DFT results

Compound; Space group; Method; Remark; Result
Sn7In2Ba3; R-3m, rhombohedral; r²SCAN; -; resistivity times mean free path along worst axis 28.3 ×10⁻¹⁶ Ω m²
GaAuYCa; P4mm, tetragonal; r²SCAN; -; formation energy -0.72 eV per atom
C13H20O2; Cc, monoclinic; r²SCAN+rVV10 shifted to the HSE06 gap; -; "onset of direct absorption at 1 per μm 5.76 eV; calculated onset above band gap 0.00 eV; onset of direct absorption at 10 per μm 5.77 eV; direct absorption at 589 nm 0.00 per μm; efficiency of an ideal solar cell 0.5 μm thick by direct absorption 0.0 %"
LaS2Br2; C2/m, monoclinic; r²SCAN+rVV10; -; "energy above hull 122 meV/atom; cohesive energy 4.21 eV/atom; density 3.40 g/cm³"
LaIrPd2Al4; R-3m; r²SCAN; -; "mean Bader charge (La) 1.37 e; mean Bader charge (Ir) -3.15 e; mean Bader charge (Pd) -2.00 e; mean Bader charge (Al) 1.44 e"
Ga8Ir3Dy3; Immm, orthorhombic; r²SCAN; metallic, and in good metals electrons carry most of the heat; "bulk over shear modulus 1.82; longitudinal sound speed 4.23 km/s; transverse sound speed 2.38 km/s; mean sound speed 2.65 km/s; Debye temperature 302 K; minimum lattice thermal conductivity 0.73 W/(m K)"
Sc8GaAl2; Immm; r²SCAN; -; formation energy -0.27 eV per atom
BaPd4Bi12; Im-3; r²SCAN+rVV10; -; "colour CIELAB (L*) 83; colour CIELAB (a*) 3; colour CIELAB (b*) 3; colour CIELAB (C*) 4"